Simulation summary

BaYPt₂ (space group No. 38)
functional: HSE
remark: doubtful: it includes the strain energy of another functional's geometry
ΔHf: -0.96 eV per atom